First-principles data

* Nb<sub>4</sub>FeP (P4/nbm, No. 125), (001) surface: r2SCAN vacuum work function 4.22 eV
* Y4Ni3C5 (C2/m), (201) surface, no spin: r2SCAN vacuum work function 3.38 eV
* Ti<sub>2</sub>Si (I4/mcm, No. 140), (111) surface: r2SCAN vacuum work function 3.92 eV
* Th<sub>3</sub>GeSi (Cmmm, No. 65), (010) surface: r2SCAN vacuum work function 2.98 eV
* Mo<sub>4</sub>N<sub>3</sub> (Imm2, No. 44), (110) surface: r2SCAN vacuum work function 4.55 eV
* Hf<sub>2</sub>Zn (I4/mmm, No. 139), (100) surface: r2SCAN vacuum work function 3.66 eV
* TiMoB (Cmcm, No. 63), (111) surface: r2SCAN vacuum work function 4.50 eV
* ZrIr (Cmcm, No. 63), (010) surface: r2SCAN vacuum work function 3.84 eV
* Ti<sub>4</sub>Ni<sub>4</sub>Ge<sub>7</sub> (I4/mmm, No. 139), (301) surface, no spin: PBEsol vacuum work function 4.63 eV
* GdZnGa (P6<sub>3</sub>/mmc, No. 194), (11-24) surface: r2SCAN vacuum work function 3.53 eV
* damiaoite (PtIn<sub>2</sub>), (331) surface: r2SCAN vacuum work function 4.31 eV
* Pt2In3 (P-3m1), (0001) surface: r2SCAN vacuum work function 4.14 eV
* Ti<sub>6</sub>CN (P-31c, No. 163), (2-1-12) surface: r2SCAN vacuum work function 3.91 eV
* YCuSi (P6<sub>3</sub>/mmc, No. 194), (10-12) surface: r2SCAN vacuum work function 3.23 eV
* ε-Co<sub>3</sub>N, (0001) surface: r2SCAN vacuum work function 5.21 eV
* MnOs<sub>3</sub> (P6<sub>3</sub>/mmc, No. 194), (20-21) surface: r2SCAN vacuum work function 5.03 eV
* FeCo<sub>4</sub>Ni<sub>4</sub> (P-3m1, No. 164), (01-13) surface: r2SCAN vacuum work function 4.98 eV
* Ni<sub>2</sub>GeP (Pbcm, No. 57), (021) surface, no spin: r2SCAN vacuum work function 4.78 eV
* Sc<sub>3</sub>GeSe<sub>2</sub> (Immm, No. 71), (103) surface: r2SCAN vacuum work function 3.39 eV
* MnFe<sub>2</sub>Co<sub>3</sub> (P4/mmm, No. 123), (101) surface: r2SCAN vacuum work function 3.97 eV
* HfCuSi (Pnma, No. 62), (001) surface: r2SCAN vacuum work function 4.56 eV
* Fe<sub>8</sub>Co<sub>2</sub>Ga (C2/m, No. 12), (10-1) surface: r2SCAN vacuum work function 4.51 eV
* Fe<sub>2</sub>MoAl (Fm-3m, No. 225), (110) surface: r2SCAN vacuum work function 4.72 eV
* NdRhIn<sub>2</sub> (Cmcm, No. 63), (112) surface: r2SCAN vacuum work function 3.94 eV